Computed values

Compound	Symmetry	Theory	Remark	E_form [eV per atom]	experiment
IrRhNiAl3	P3m1	vdW-DF-C09	-	-0.8	-
orthorhombic PbMnCl6	Pmma, #51	rVV10	-	-0.9	-
trigonal SnPtTe4	P-3m1, #164	PBE+D3(BJ)	-	-0.3	-
trigonal Ge7C	P3m1, #156	PET-OMAD-S (machine-learned potential)	-	0.3	-
C14 Fe2Nb	-	PBEsol	doubtful	-0.2	formation enthalpy = -0.16 eV/atom (298 K)
monoclinic Ge4SSe3	Cm, #8	PBE	doubtful: it includes the strain energy of another functional's geometry	-0.2	-
monoclinic PtCo3SiGe3	Pm, #6	PBEsol	-	-0.4	-
rhombohedral Cu2NbBiO6	R-3, #148	PBE	-	-1.3	-
rhombohedral GeBi2Te4	R3m, #160	rev-vdW-DF2	-	-0.2	GeBi2Te4 (R-3m): formation enthalpy = -149.8 kJ/mol (298 K, EMF)
filled skutterudite PrOs4P12	-	PBEsol	-	-0.7	-
monoclinic BaTi2O5	C2, #5	PBEsol	-	-3.2	-
rhombohedral MgZnHf2O6	R3, #146	PBEsol	-	-3.0	-